Calculated properties

amorphous O71.43Ta28.57, iron interstitial (Fe_i), mean over sites by HSE (remark: this method failed its lab check; a learned potential made the glass) → effective correlation energy U (charge +2) 2.10 eV
amorphous O66.67Hf16.67Si16.67, oxygen-site arsenic (AsO), mean over sites by HSE (remark: this method failed its lab check; a learned potential made the glass) → effective correlation energy U (charge 0) 0.48 eV
amorphous O62.5Al25Hf12.5, hafnium-site vanadium, mean over sites by HSE (remark: this method failed its lab check; a learned potential made the glass) → effective correlation energy U (charge 0) 0.94 eV, effective correlation energy U (charge -1) 1.93 eV
amorphous Si3N4, I on N's site, mean over sites by HSE (remark: this method failed its lab check in oxides; a learned potential made the glass; only 2 of 6 sites gave a value) → effective correlation energy U (charge +1) -1.25 eV